## Rb3NbF8 (P63mc)
r²SCAN with spin–orbit coupling results
r2SCAN gap with SOC: 3.55 eV

## EuSHBr (P63mc)
r²SCAN+rVV10 results
occupied S 3p band centre relative to the VBM: -4.53 eV
electron occupation of the 4p subshell per bromine atom: 5.4
occupied Br 4p band centre relative to the VBM: -4.70 eV

## NiMnCaGe2 (I-4m2)
r²SCAN results
volume: 17.3 Å^3/atom

## NaC2O3N2H3 (P21/m)
r²SCAN results
hole mass 5° off the c-axis: 1.3 m₀
hole effective mass along the b axis: 2.3 m₀
valence-band hole effective mass at an angle of 5° to the reciprocal axis a*: 4.3 m₀

## SnTiGeO6 (P-31c)
r²SCAN results
calculated smallest direct gap: 3.16 eV
calculated fundamental gap including spin–orbit effects: 2.92 eV

## Rh6NiMo2 (C2/m)
r²SCAN results
width of the energy range where the principal components of Re ε differ in sign: 0.00 eV
average interband ε₂ between 800 and 2500 nm: 101

## dinickel germanide (Pmmn)
r²SCAN results
ΔEf: -0.22 eV atom⁻¹
measured: Ni2Ge (Pnma): formation enthalpy -26.3 kcal/mol (298 K)

## Pd2PtSb4 (C2/m)
r²SCAN results
modulus of elasticity in shear: 36.5 GPa
modulus of elasticity in tension: 97.5 GPa
lateral contraction ratio ν: 0.34
ρ_calc: 9.58 g/cm³
incompressibility K: 98.7 GPa
elastic anisotropy (universal index): 0.65